DFT results

Within r2SCAN+rVV10, Mo substituting for Cr in Ba<sub>2</sub>ZrCrO<sub>6</sub> (Fm-3m, #225) (1 out of 4) is found to have a density of states within about 0.4 eV of the Fermi level of 0.190 states/eV per atom, a spin polarisation near the Fermi level of 99.56 %, a net spin moment of the cell of 8 μB and a largest spin moment on one atom of 2.293 μB.

The (110) face of CsCl-type KF (6.7 Å slab) was studied in LAK (remark: doubtful: it includes the strain energy of another functional's geometry), where its surface energy equals 0.45 J/m².

The (100) face of K<sub>3</sub>InBr<sub>4</sub> (I4/mmm, #139) (13.1 Å slab) was studied in DFT-HSE06, where its mean distance to the nearest neighbour equals 3.239 Å, its distance between the film's outermost nuclei equals 10.16 Å and its shortest distance between two atoms equals 3.066 Å.

The (100) face of CsTlCu<sub>2</sub>Cl<sub>4</sub> (I222, #23) (7.4 Å slab) was studied in DFT (LDA), where its electron affinity equals 2.92 eV.

Within DFT-HSE06, FeAl<sub>2</sub> (Fddd, #70) is found to have a computed widest gap near the Fermi level of 0.790 eV and a computed gap between filled and empty levels of 0.790 eV.

A slab cut parallel to the (100) plane of RbCaSb (about 11 Å thick, with magnesium in place of the outermost calcium) was studied in HSEsol, where its ionization energy equals 4.08 eV.

Within WC, the (110) surface of VMn5Ga4 (P4/mmm) (8.0 Å film) (remark: doubtful) is found to have a work function of 4.59 eV.

Nb<sub>4</sub>V<sub>2</sub>Mo<sub>3</sub> (P-3m1, #164) was studied in DFT-HSE06, where its computed band gap equals 0.00 eV.